{"compound": "tetragonal Ge1 Hf2 N4 O2 Zr1", "space_group": "P4mm", "system": "2 + 2 superlattice", "method": "PBEsol", "cell volume per atom [Å3/atom]": 16.3}
{"compound": "tetragonal Ba1 Cd1 Sb2", "space_group": "P4/nmm", "method": "LC-ωPBE", "cell volume per atom [Å3/atom]": 31.3}
{"compound": "orthorhombic Co1 Cu2 Ni1", "space_group": "Imm2", "method": "PBEsol", "cell volume per atom [Å3/atom]": 10.9}
{"compound": "tetragonal Cr1 Pt2 V1", "space_group": "P4/mmm", "system": "1 + 1 superlattice", "method": "MACE-MPA-0 (machine-learned potential)", "cell volume per atom [Å3/atom]": 14.3}
{"compound": "tetragonal Ge1 Si3", "space_group": "I4̄2d", "method": "r2SCAN", "cell volume per atom [Å3/atom]": 20.7}
{"compound": "cubic Mo3 Rh1", "space_group": "Pm3̄n", "method": "rMS-RPBEl", "cell volume per atom [Å3/atom]": 15.2}
{"compound": "tetragonal Co1 Ni3 S2 Se2", "space_group": "P4̄2m", "system": "2 + 2 superlattice", "method": "rVV10", "cell volume per atom [Å3/atom]": 17.9}
{"compound": "IrPtSi2", "space_group": "Pmc21", "system": "3 + 3 superlattice", "method": "HSEsol", "cell volume per atom [Å3/atom]": 14.2}